* scandium rhodium copper boride Sc₂Rh₄Cu₂B (I4/mmm): SevenNet-0 (machine-learned potential) shear modulus (Hill average) 31.10 GPa, Young's modulus (Hill average) 87.46 GPa, elastic constant C11 201.5 GPa, elastic constant C12 107.6 GPa, elastic constant C13 148.9 GPa, elastic constant C33 199.7 GPa
* potassium sodium rhodium hydride K₂NaRhH₆ (P3̄m1): GGA-PBEsol shear modulus (Hill average) 9.74 GPa, Young's modulus (Hill average) 23.83 GPa, elastic constant C11 32.13 GPa, elastic constant C12 8.73 GPa, elastic constant C13 -0.43 GPa, elastic constant C33 49.55 GPa
* ZnAl2SnP4 (I-42m): PET-OMAD-S (machine-learned potential) shear modulus (Hill average) 39.30 GPa, Young's modulus (Hill average) 100.7 GPa, elastic constant C11 110.8 GPa, elastic constant C12 60.36 GPa, elastic constant C13 59.14 GPa, elastic constant C33 112.1 GPa
* barium iridium boride BaIr₂B₂ (Fddd): MACE-MPA-0 (machine-learned potential) shear modulus (Hill average) 58.28 GPa, Young's modulus (Hill average) 154.9 GPa, Poisson's ratio (Hill average) 0.329, longitudinal speed of sound in a polycrystal 4.572 km/s, transverse speed of sound in a polycrystal 2.308 km/s, elastic Debye temperature 302.6 K